First-principles data

At the DFT-HSE06 level, the (100) surface of LaVNiP2 [I-4m2] (5.7 Å film) shows a theoretical bandgap energy of 0.0 eV.